Calculated properties

crystal; symmetry; case; functional; remark; result
KMgCl3; P4/mbm; Se substituting for Cl (4-fold site), 1 in 24; OFR2; -; "net spin magnetic moment per cell 1 Bohr magnetons; maximum local spin moment 0.497 Bohr magnetons"
scheelite-type calcium molybdate; -; Lu_Ca, with 25% lutetium; optPBE-vdW; -; "net spin magnetic moment per cell 0.999 Bohr magnetons; maximum local spin moment 0.299 Bohr magnetons"
Mg₂CoWO₆; R3, no. 146; neutral v_O (site 1 of 2), calculated in a cell of 40 atoms; r2SCAN; -; "net spin magnetic moment per cell 10 Bohr magnetons; maximum local spin moment 2.580 Bohr magnetons"
CsH₄AlO₂F₄; C2/c, no. 15; neutral Alᵢ, calculated in a cell of 24 atoms; r2SCAN; -; net spin magnetic moment per cell 1 Bohr magnetons
CsRbLi₂Br₄; Amm2, no. 38; Se_Br (site 2 of 3), 1 of 16 replaced; r²SCAN+D3(BJ); -; "net spin magnetic moment per cell 1 Bohr magnetons; maximum local spin moment 0.627 Bohr magnetons"
NdH₂O₂Cl; P2₁/m, no. 11; neutral v_O (site 1 of 2), calculated in a cell of 24 atoms; PBEsol+SOC; doubtful; "net spin magnetic moment per cell 11.81 Bohr magnetons; maximum local spin moment 2.799 Bohr magnetons; maximum absolute site-resolved orbital moment m_orb 2.076 Bohr magnetons"
IrNi7; Fm-3m; In substituting for Ir, 1 in 4; HSE06; doubtful; net spin magnetic moment per cell 27.92 Bohr magnetons
InGa₅S₆; P3m1, no. 156; Cd_In, 1 of 4 replaced; LDA; doubtful: the moment doesn't fit the electron count, so bands are partly filled on this k-mesh; "net spin magnetic moment per cell 0.776 Bohr magnetons; maximum local spin moment 0.111 Bohr magnetons"
NaBa₃TaO₆; R3̄c, no. 167; Ge_Ta, 1 of 4 replaced; PBEsol; -; "net spin magnetic moment per cell 1 Bohr magnetons; maximum local spin moment 0.114 Bohr magnetons"
AgBC₄N₄ (silver tetracyanoborate); P4̄3m, no. 215; Cl_C, with 3.57% chlorine; r2SCAN; -; "net spin magnetic moment per cell 1 Bohr magnetons; maximum local spin moment 0.607 Bohr magnetons"
Zr2Sn2S3Se5; P3m1; neutral Sn-on-Se antisite (site 5 of 5), 36-atom cell; LDA; doubtful; net spin magnetic moment per cell 0.000 Bohr magnetons
Ba₂Ca₂PBiO; I4mm, no. 107; neutral Caᵢ, calculated in a cell of 35 atoms; r²SCAN+D3(BJ)-ATM; doubtful: the moment doesn't fit the electron count, so bands are partly filled on this k-mesh; "net spin magnetic moment per cell 1.5 Bohr magnetons; maximum local spin moment 0.113 Bohr magnetons"
zinc-blende ZnS; F4̄3m, no. 216; Sc_Zn, 1 of 27 replaced; r²SCAN+D3(BJ)-ATM; doubtful: the moment doesn't fit the electron count, so bands are partly filled on this k-mesh; "net spin magnetic moment per cell 0.750 Bohr magnetons; maximum local spin moment 0.439 Bohr magnetons"
KP₂BiS₆; P2₁, no. 4; neutral v_P (site 2 of 2), calculated in a cell of 40 atoms; PBEsol; -; "net spin magnetic moment per cell 1 Bohr magnetons; maximum local spin moment 0.400 Bohr magnetons"
In₅AlAs₃Sb₃; Pm, no. 6; neutral In_As (site 1 of 3), calculated in a cell of 24 atoms; PBEsol; doubtful; net spin magnetic moment per cell 0.016 Bohr magnetons
Ni7Au2; P-31m; Pt substituting for Ni (next to 6 Au and 6 Ni), 1 in 21; OFR2; doubtful; net spin magnetic moment per cell 12.5 Bohr magnetons
MgCuP; F4̄3m, no. 216; neutral Cu_Mg, calculated in a cell of 24 atoms; HSE06; doubtful; "net spin magnetic moment per cell 0.250 Bohr magnetons; maximum local spin moment 0.022 Bohr magnetons"
3R-LaCuO₂; -; Ti_Cu, 1 of 8 replaced; PBEsol; doubtful: the moment doesn't fit the electron count, so bands are partly filled on this k-mesh; "net spin magnetic moment per cell 1.222 Bohr magnetons; maximum local spin moment 0.664 Bohr magnetons"
Y₃In₃Ga₂N₈; Pm, no. 6; neutral v_Ga (site 2 of 2), calculated in a cell of 32 atoms; r2SCAN; -; "net spin magnetic moment per cell 3 Bohr magnetons; maximum local spin moment 0.672 Bohr magnetons"
Cs₂SiF₆ (cesium hexafluorosilicate); Fm3̄m, no. 225; Sb_Si, 1 of 4 replaced; PBEsol; -; "net spin magnetic moment per cell 1 Bohr magnetons; maximum local spin moment 0.156 Bohr magnetons"
double perovskite strontium aluminum tantalate; -; Rh_Ta, 1 of 4 replaced; PBEsol; -; "net spin magnetic moment per cell 2 Bohr magnetons; maximum local spin moment 0.889 Bohr magnetons"
scheelite-type SrMoO4; I41/a; H substituting for O, 2.5% H; PBEsol; -; net spin magnetic moment per cell 1 Bohr magnetons
elpasolite Cs₂NaSbCl₆; -; neutral v_Sb, calculated in a cell of 40 atoms; MVS; -; "net spin magnetic moment per cell 1.01 Bohr magnetons; maximum local spin moment 0.250 Bohr magnetons"
YGaAl₆N₈; P4̄2m, no. 111; neutral v_Al (site 2 of 3), calculated in a cell of 32 atoms; PBEsol+SOC; -; "net spin magnetic moment per cell 3 Bohr magnetons; maximum local spin moment 0.401 Bohr magnetons; maximum absolute site-resolved orbital moment m_orb 0.001 Bohr magnetons"